With revM06, we obtain for Ca2MgSe3 (Immm) a calculated direct gap Eg,dir of 5.021 eV and a median optical excitation energy of 8.255 eV.